| compound | symmetry | case | functional | result |
|---|---|---|---|---|
| In5GeS4 | I4/m | on the lattice of Sc5GeS4 | r2SCAN | mean distance to the closest neighbouring atom 2.600 angstrom; average nearest-neighbor distance at the 6-coordinate In site 2.644 angstrom |
| ordered Hf0.75Ti0.25Se1.25Te0.75 | P3m1 | +2.4% uniaxial strain along [1-100], other dimensions held | HSE06+D3(BJ) | calculated band gap Eg 0.0 eV |